PBEsol gives ZnGa3Al3 [No. 146] a formation energy from the elements of 0.03 eV per atom.
r²SCAN predicts that wurtzite CuCl [No. 186] has a formation energy from the elements of -0.55 eV per atom. In the lab, CuCl (zincblende, F-43m) shows a formation enthalpy of -134.7 kJ/mol (298 K).
r²SCAN predicts that BaO [P4/nmm] has a formation energy from the elements of -2.65 eV per atom. Experiment gives BaO (cubic, Fm-3m) a formation enthalpy of -558.1 kJ/mol (293 K).
r²SCAN predicts that Sc2ZnC [No. 129] has a formation energy from the elements of -0.47 eV per atom.
optB86b-vdW gives CsNdCuTe3 [No. 160] a formation energy from the elements of -0.87 eV per atom.
r²SCAN gives Cs2BaW2O8 [No. 15] a formation energy from the elements of -2.61 eV per atom.
r2SCAN+rVV10 predicts that BPH6 [No. 31] has a formation energy from the elements of -0.09 eV per atom.
r²SCAN predicts that ScMoC2 [Cm] (no spin) has a formation energy from the elements of -0.46 eV per atom.